InGaZnO<sub>4</sub> (amorphous, low density, 5.53 g/cm³), Zn atom (bonded to 4 O; 3.54 Å from the defect) at interstitial H (charge -1; as H on metal; nearest metals Zn at 1.7 Å, In at 1.9 Å, Zn at 3.0 Å, Ga at 3.3 Å and Ga at 3.5 Å) by r²SCAN (remark: not checked against measurements; a learned potential made the glass; usually not the lowest form at this charge; without the cell's charged background, about 0.2 eV higher per unit of positive charge; with the core hole its sign may differ) -> initial-state Zn 1s binding-energy shift (relative to its element's mean in the defect-free film) 0.17 eV, initial-state Zn 1s binding-energy shift (relative to the same atom without the defect) -0.22 eV